Simulation summary

Compound, Symmetry, Theory, Result
SnAgRbCl₆, P-31c, r2SCAN+rVV10, nearest neighbours (Sn–Cl) 2.45 Å; nearest neighbours (Ag–Cl) 2.73 Å; nearest neighbours (Rb–Cl) 3.22 Å
InCdBr₃, Pnma, r2SCAN+rVV10, nearest neighbours (Cd–Br) 2.69 Å; nearest neighbours (In–Br) 3.22 Å
TlSnCl₃ (thallium tin trichloride), Cmcm, r2SCAN+rVV10, nearest neighbours (Sn–Cl) 2.80 Å; nearest neighbours (Tl–Cl) 3.17 Å
Ga₂Au₆Sb, C2/m, r2SCAN, nearest neighbours (Au–Ga) 2.62 Å; nearest neighbours (Au–Au) 2.81 Å; nearest neighbours (Au–Sb) 2.85 Å
γ-diantimony trioxide, -, r2SCAN, nearest neighbours (Sb–O) 1.97 Å
Co2CuGa3, P4/mmm, r2SCAN, nearest neighbours (Co–Ga) 2.46 Å; nearest neighbours (Cu–Ga) 2.58 Å
CH4AgClN2S, Pbca, r2SCAN+rVV10, nearest neighbours (N–H) 1.01 Å; nearest neighbours (C–N) 1.32 Å; nearest neighbours (C–S) 1.73 Å; nearest neighbours (H–Cl) 2.30 Å; nearest neighbours (Ag–S) 2.50 Å
InNa₃Rb₂Br₆, C2/m, r2SCAN+rVV10, nearest neighbours (Na–Br) 2.97 Å; nearest neighbours (In–Br) 3.30 Å; nearest neighbours (Rb–Br) 3.33 Å
NiLi₅F₈, Cmmm, r2SCAN+U, nearest neighbours (Ni–F) 1.81 Å; nearest neighbours (Li–F) 1.95 Å
Sc₆NiSe₅, C2/m, r2SCAN, nearest neighbours (Ni–Sc) 2.48 Å; nearest neighbours (Sc–Se) 2.74 Å
Y₃La, Cmmm, r2SCAN, nearest neighbours (La–Y) 3.64 Å; nearest neighbours (Y–Y) 3.64 Å
O₂PbF₅, P-1, r2SCAN+rVV10, nearest neighbours (O–O) 1.14 Å; nearest neighbours (Pb–F) 2.04 Å
Al₂InAuBa, I4mm, r2SCAN, nearest neighbours (Au–Al) 2.60 Å; nearest neighbours (In–Al) 2.85 Å; nearest neighbours (Ba–In) 3.49 Å
C₈H₁₈N₂O₄, C2/m, r2SCAN+rVV10, nearest neighbours (H–N) 1.06 Å; nearest neighbours (C–H) 1.09 Å; nearest neighbours (C–O) 1.26 Å
KCO, I4/mmm, r2SCAN, nearest neighbours (C–C) 1.23 Å; nearest neighbours (C–O) 1.30 Å; nearest neighbours (K–O) 2.63 Å
CrBiBO₅, C2/c, r2SCAN+U, nearest neighbours (B–O) 1.49 Å; nearest neighbours (Cr–O) 1.78 Å; nearest neighbours (Bi–O) 2.30 Å
SnSr₂Te₄, Ama2, r2SCAN+rVV10, nearest neighbours (Sn–Te) 2.75 Å; nearest neighbours (Sr–Te) 3.25 Å
Cd₂CaCs₂Se₄, C2/m, r2SCAN+rVV10, nearest neighbours (Cd–Se) 2.58 Å; nearest neighbours (Ca–Se) 2.97 Å; nearest neighbours (Cs–Se) 3.66 Å
Al₄Fe₅, I4/mmm, r2SCAN, nearest neighbours (Fe–Al) 2.51 Å; nearest neighbours (Fe–Fe) 2.54 Å
K4Pu3TiTe8, R-3m, r2SCAN+rVV10, nearest neighbours (Ti–Te) 2.94 Å; nearest neighbours (Pu–Te) 3.13 Å; nearest neighbours (K–Te) 3.44 Å
Ni₃Ti₂Zr₃, P6₃/mcm, r2SCAN, nearest neighbours (Ti–Ti) 2.47 Å; nearest neighbours (Zr–Ni) 2.61 Å
SrCaAg2Br6, R3, r2SCAN+rVV10, nearest neighbours (Ag–Br) 2.82 Å; nearest neighbours (Ca–Br) 2.88 Å; nearest neighbours (Sr–Br) 3.01 Å
Cr₂O₃ (chromic oxide), Ia-3, r2SCAN+U, nearest neighbours (Cr–O) 1.96 Å
AlCuPt₂Y, I-4m2, r2SCAN, nearest neighbours (Pt–Al) 2.55 Å; nearest neighbours (Pt–Cu) 2.55 Å; nearest neighbours (Y–Pt) 3.01 Å